When half-Heusler PtMgSb is calculated with r2SCAN+rVV10, the magnetic moment is 0.0 Bohr magnetons per atom.

When PdBaAs (P6̄m2) is calculated with r2SCAN, the magnetic moment is 0.0 Bohr magnetons per atom.

When AlPt₂Ba (Pnma) is calculated with r2SCAN, the magnetic moment is 0.0 Bohr magnetons per atom.

We ran r2SCAN on AuNi₂Pr₂ (Cmmm) (remark: 4f moments left out) and found that its magnetic moment is 0.0 Bohr magnetons per atom.

When La₂SbI₂ (R3̄m) is calculated with rev-vdW-DF2, the magnetic moment is 0.0 Bohr magnetons per atom.

When Ga₇YLa₂₄O₄₈ (Cm) is calculated with r2SCANh, the magnetic moment is 0.0 Bohr magnetons per atom.

When VBiSr₂O₆ (Cmc2₁) is calculated with HSE06, the magnetic moment is 0.0 Bohr magnetons per atom.

We ran r2SCAN+rVV10 on Sc5N4 (R-3m) and found that its magnetic moment is 0.0 Bohr magnetons per atom.

When Au₃Tm₃Sb₄ (I4̄3d) is calculated with r2SCAN (remark: 4f moments left out), the magnetic moment is 0.0 Bohr magnetons per atom.

We ran r2SCAN on half-Heusler CoNbSb and found that its magnetic moment is 0.3 Bohr magnetons per atom.

We ran r2SCAN+rVV10 on FeCo7 (Im-3m) and found that its magnetic moment is 2.0 Bohr magnetons per atom.

When AlCuSc (Amm2) is calculated with r2SCAN, the magnetic moment is 0.0 Bohr magnetons per atom.

When Rh₄La₂P₃ (P6̄2m) is calculated with r2SCAN, the magnetic moment is 0.0 Bohr magnetons per atom.

When Sn₃Pd₅ (Cmmm) is calculated with r2SCAN, the magnetic moment is 0.0 Bohr magnetons per atom.

When CdZn15O16 (Cm) is calculated with r2SCANh, the magnetic moment is 0.0 Bohr magnetons per atom.

We ran r2SCAN on NpNbO4 (C2/c) and found that its magnetic moment is 0.0 Bohr magnetons per atom.